Computed values

With r²SCAN+U shifted to the HSE06 gap, we obtain for TiW3(PO4)6 (space group P1) a static refractive index n(0) of 1.91, an ε_inf of 3.65, a refractive index n (λ = 589 nm) of 1.93, a long-wavelength birefringence of 0.059, a birefringence at 589 nm of 0.142 and a direct absorption onset at α = 1 μm⁻¹ of 1.32 eV. Calculations on rhombohedral CsKPb₂Cl₆ (space group R3) with r²SCAN shifted to the HSE06 gap + SOC yield a static refractive index n(0) of 1.92, an ε_inf of 3.68, a refractive index n (λ = 589 nm) of 2.03, a long-wavelength birefringence of 0.026, a birefringence at 589 nm of 0.031 and a direct absorption onset at α = 1 μm⁻¹ of 2.46 eV. Calculations on orthorhombic K₂LiInBi₂ (space group Ibam) with r²SCAN+rVV10 shifted to the HSE06 gap yield a static refractive index n(0) of 3.25, an ε_inf of 10.6, a refractive index n (λ = 589 nm) of 3.46, a long-wavelength birefringence of 0.345, a birefringence at 589 nm of 0.340 and a direct absorption onset at α = 1 μm⁻¹ of 0.96 eV. With r²SCAN shifted to the HSE06 gap, we obtain for cubic Ba₂AlNbO₆ (space group Fm-3m) a static refractive index n(0) of 2.11, an ε_inf of 4.45, a refractive index n (λ = 589 nm) of 2.16, an Abbe no. of 29, a direct absorption onset at α = 1 μm⁻¹ of 4.65 eV and a theoretical blueshift of the absorption onset from the bandgap of 0.16 eV. With r²SCAN+rVV10 shifted to the HSE06 gap, we obtain for tetragonal Sr₆N₂Po₃ (space group I4/mmm) a static refractive index n(0) of 2.52, an ε_inf of 6.35, a refractive index n (λ = 589 nm) of 2.72, a long-wavelength birefringence of 0.150, a birefringence at 589 nm of 0.074 and a direct absorption onset at α = 1 μm⁻¹ of 1.48 eV. With r²SCAN shifted to the HSE06 gap, we obtain for orthorhombic Gd₂GeB₂O₈ (space group Pbcn) a static refractive index n(0) of 1.83, an ε_inf of 3.35, a refractive index n (λ = 589 nm) of 1.85, a long-wavelength birefringence of 0.038, a birefringence at 589 nm of 0.039 and an Abbe no. of 67. Calculations on Rb2LaAcSe4 (space group P2/m) with r²SCAN+rVV10 shifted to the HSE06 gap yield a static refractive index n(0) of 2.19, an ε_inf of 4.81, a refractive index n (λ = 589 nm) of 2.32, a long-wavelength birefringence of 0.108, a birefringence at 589 nm of 0.142 and an Abbe no. of 12. Calculations on orthorhombic KTb₂CuS₄ (space group Cmcm) with r²SCAN shifted to the HSE06 gap yield a static refractive index n(0) of 2.37, an ε_inf of 5.60, a refractive index n (λ = 589 nm) of 2.53, a long-wavelength birefringence of 0.129, a birefringence at 589 nm of 0.152 and a direct absorption onset at α = 1 μm⁻¹ of 2.26 eV. Calculations on K3GeTe3 (space group C2/c) with r²SCAN+rVV10 shifted to the HSE06 gap yield a static refractive index n(0) of 2.35, an ε_inf of 5.53, a refractive index n (λ = 589 nm) of 2.88, a long-wavelength birefringence of 0.137, a birefringence at 589 nm of 0.433 and a direct absorption onset at α = 1 μm⁻¹ of 2.04 eV. Calculations on cubic RaZrO₃ (space group Pm-3m) with r²SCAN shifted to the HSE06 gap yield a static refractive index n(0) of 2.06, an ε_inf of 4.23, a refractive index n (λ = 589 nm) of 2.10, an Abbe no. of 37, a direct absorption onset at α = 1 μm⁻¹ of 4.87 eV and a theoretical blueshift of the absorption onset from the bandgap of 0.18 eV. With r²SCAN+rVV10 shifted to the HSE06 gap, we obtain for BaS3 (space group P-421m) a static refractive index n(0) of 2.39, an ε_inf of 5.71, a refractive index n (λ = 589 nm) of 2.53, a long-wavelength birefringence of 0.137, a birefringence at 589 nm of 0.181 and a direct absorption onset at α = 1 μm⁻¹ of 2.61 eV. With r²SCAN+rVV10 shifted to the HSE06 gap, we obtain for monoclinic C₁₁H₁₁ClFeSi (space group Cc) a static refractive index n(0) of 1.76, an ε_inf of 3.09, a refractive index n (λ = 589 nm) of 1.78, a long-wavelength birefringence of 0.054, a birefringence at 589 nm of 0.066 and an Abbe no. of 41. Calculations on C16H14Cl2Mo2N6O5 (space group P-1) with r²SCAN+rVV10 shifted to the HSE06 gap yield a static refractive index n(0) of 1.90, an ε_inf of 3.62, a refractive index n (λ = 589 nm) of 1.98, a long-wavelength birefringence of 0.362, a birefringence at 589 nm of 0.410 and an Abbe no. of 14. With r²SCAN+rVV10 shifted to the HSE06 gap, we obtain for TlGeBrF2 (space group P21/m) a static refractive index n(0) of 2.00, an ε_inf of 3.99, a refractive index n (λ = 589 nm) of 2.08, a long-wavelength birefringence of 0.279, a birefringence at 589 nm of 0.350 and an Abbe no. of 17. With r²SCAN+rVV10 shifted to the HSE06 gap, we obtain for orthorhombic Cs₂AuCl (space group Cmcm) a static refractive index n(0) of 2.22, an ε_inf of 4.93, a refractive index n (λ = 589 nm) of 2.32, a long-wavelength birefringence of 0.449, a birefringence at 589 nm of 0.364 and a direct absorption onset at α = 1 μm⁻¹ of 1.54 eV. With r²SCAN+U shifted to the HSE06 gap, we obtain for monoclinic Ca₃MnFe₂O₈ (space group P2₁) a static refractive index n(0) of 2.22, an ε_inf of 4.93, a refractive index n (λ = 589 nm) of 2.36, a long-wavelength birefringence of 0.020, a birefringence at 589 nm of 0.015 and an Abbe no. of 10.